Crystal & Symmetry & System & measured & Functional & Remark & Surface energy [J/m2] \\
\hline
eta-Hf₃N₂(11-20) slab & R-3m, rhombohedral & d_slab = 9.6 Å & - & DFT-PBEsol & - & 2.67 \\
rhombohedral ScInO₃(11-20) slab & R3c, rhombohedral & d_slab = 5.4 Å & - & DFT-PBEsol & - & 1.40 \\
epsilon-TaN(10-10) slab & P-62m, hexagonal & d_slab = 10.6 Å & - & MACE-MPA-0 (machine-learned potential) & - & 2.67 \\
rhombohedral In₃Ga₂P₂As₃(11-20) slab & R3m, rhombohedral & d_slab = 4.2 Å & - & MACE-MPA-0+D3(BJ) (machine-learned potential) & - & 0.63 \\
tetragonal ordered Ge₀.₅Si₀.₅O₂(001) slab & P-42₁m, tetragonal & d_slab = 5.6 Å & - & DFT (LDA) & doubtful: it includes the strain energy of another functional's geometry & 1.75 \\
tetragonal In(001) slab & I4/mmm, tetragonal & d_slab = 4.3 Å & In (I4/mmm): mean surface energy = 0.674 J/m² (high temperature, near melting point) & DFT-PBEsol & - & 0.59 \\
orthorhombic PdSeS(100) slab & Pca2₁, orthorhombic & d_slab = 11.6 Å & - & DFT-PBE & doubtful: it includes the strain energy of another functional's geometry & 0.50 \\
rhombohedral VCoNiSi₃(11-20) slab & R3m, rhombohedral & d_slab = 5.7 Å & - & DFT-PBE & doubtful: it includes the strain energy of another functional's geometry & 2.04 \\
orthorhombic SnSb(100) slab & Pmna, orthorhombic & d_slab = 6.0 Å & - & DFT-PBEsol & - & 0.35 \\
α-quartz BeF₂(0001) slab & - & d_slab = 10.6 Å & - & PBE+D3 & doubtful: it includes the strain energy of another functional's geometry & 0.94 \\
Hf4CN3 & C2/m & (010) surface, 6.4 Å film & - & SevenNet-0 (machine-learned potential) & - & 2.27 \\
β-HgS(110) slab & F-43m, cubic & d_slab = 16.6 Å & - & LAK & doubtful: it includes the strain energy of another functional's geometry & 0.26 \\
orthorhombic ordered W₀.₇₅Mo₀.₂₅(010) slab & Immm, orthorhombic & d_slab = 6.7 Å & - & DFT (r2SCAN) & doubtful: it includes the strain energy of another functional's geometry & 3.49 \\
orthorhombic VNbS₄(010) slab & Cmmm, orthorhombic & d_slab = 16.6 Å & - & PET-OMAD-S (machine-learned potential) & - & 0.36 \\
m-ZrO₂(010) slab & - & d_slab = 5.2 Å & ZrO2 (monoclinic, P21/c): mean surface energy = 1.9 J/m² (surface enthalpy, derived from experimental data) & DFT-PBE & doubtful: it includes the strain energy of another functional's geometry & 2.24 \\
wurtzite InAs & P63mc & (10-10) surface, 11.2 Å film & InAs (F-43m): surface energy = 0.43 J/m² (single crystal, (110) face, indentation) & DFT-PBE & - & 0.42 \\
α-cristobalite SiO2 & P41212 & (100) surface, 5.0 Å film & SiO2 (phase not stated): mean surface energy = 0.307 J/m² (silica) & Tersoff (force field) & - & 2.39 \\
B2 CoFe(110) slab & Pm-3m, cubic & d_slab = 6.0 Å & - & DFT-PBE & - & 2.34 \\
orthorhombic Ba₃Al₂Si₂(100) slab & Immm, orthorhombic & d_slab = 6.4 Å & - & r²SCAN+rVV10 & doubtful: it includes the strain energy of another functional's geometry & 0.93 \\
rhombohedral AuAgAl(11-20) slab & R3m, rhombohedral & d_slab = 7.4 Å & - & DFT (LDA) & doubtful: it includes the strain energy of another functional's geometry & 1.22 \\
half-Heusler TaFeSb & F-43m & (110) surface, 6.2 Å film & - & DFT-PBEsol & - & 2.33 \\
orthorhombic ordered PdSi₀.₅Ge₀.₅(010) slab & Pmc2₁, orthorhombic & d_slab = 6.2 Å & - & DFT (r2SCAN) & - & 1.55 \\
β-Si3N4 & P63/m & (0001) surface, 5.8 Å film & Si3N4 (phase not stated): mean surface energy = 1.8 J/m² (powder, clean, not oxidised) & PET-OMAD-S (machine-learned potential) & - & 2.74 \\
monoclinic PtNiCu₂(010) slab & Cm, monoclinic & d_slab = 6.6 Å & - & DFT-PBEsol & - & 2.17 \\